Calculated properties

r2SCAN50 run on Hg₂Cd₂MgTe₅ (Imm2, No. 44) finished: computed band gap = 3.31 eV
HSE06 run on Al₅Ir₄Ti (P4/mmm, No. 123) finished: computed band gap = 0.00 eV
LDA run on Al₃Ir₂Mn (P4/mmm, No. 123) finished: computed band gap = 0.00 eV
HSE06 run on Mg₂GeZnO₄ (Pmm2, No. 25) finished: computed band gap = 2.28 eV
vdW-DF-cx run on Ga₂AgZr (P4/mmm, No. 123) finished: computed band gap = 0.00 eV
LDA run on ZnNiPtHf (F-43m, No. 216), biaxially strained by -1% in the (111) plane finished: computed band gap = 0.00 eV
RS-DDH run on Al₃Ga₂P₃As₂ (Imm2, No. 44), P = 1 GPa finished: computed band gap = 2.11 eV
r2SCAN+SOC run on Ag₂BaSi₂ (I4/mmm, No. 139), biaxially strained by +2% in the (110) plane finished: computed band gap = 0.00 eV
r2SCAN+rVV10 run on Ca₆GeO₈ (Fm-3m, No. 225) finished: computed band gap = 3.08 eV
HSE06 run on CdCu₂GeS₂Se₂ (Fmm2, No. 42) finished: computed band gap = 1.22 eV
r2SCAN run on Rh₃SmC (Pm-3m, No. 221) (remark: doubtful: the cell isn't fully relaxed) finished: computed band gap = 0.00 eV
optB88-vdW run on Nb₅Ta (Cmmm, No. 65) finished: computed band gap = 0.00 eV